First-principles data

trigonal La2 O3 Y1 in P-3m1, -1.2% equibiaxial strain in (0001) / r2SCAN / volume per atom 16 Å³/atom